Simulation summary

[r2SCAN] Rh₂Si₂Y(100) surface (space group I4/mmm), 8.0 Å thick layer: work function φ = 4.2 eV
[rev-vdW-DF2] CN₂Ta₃(010) surface (space group Amm2), 4.6 Å thick layer: work function φ = 4.6 eV
[PBE] Hf₂Ti₇(010) surface (space group Amm2), 13.6 Å thick layer: work function φ = 4.2 eV
[PBE] NiPt, (110) slab, roughly 8 Å in thickness, a {100} face of the cubic parent, outermost platinum substituted with copper: work function φ = 4.6 eV
[PBEsol] CGeSn₂(100) surface (space group Pmn2₁), 5.8 Å thick layer: work function φ = 4.4 eV
[LDA] HfSSnTe₃ (space group Pm), atomically thin sheet, 2 monolayers (remark: doubtful): work function φ = 5.5 eV
[PBE] Ge₂IrPt(010) surface (space group Pmc2₁), 6.3 Å thick layer: work function φ = 4.7 eV
[r2SCAN] delafossite CoO₂Pt(112̄0) surface, 7.0 Å thick layer: work function φ = 4.6 eV